Simulation summary

When the splitting of a free GaHFCl molecule into neutral GaHF and Cl fragments is calculated with CCSD(T)//ωB97X-D3(BJ) (remark: not checked against measurements), the bond dissociation energy at 0 K is 4.37 eV.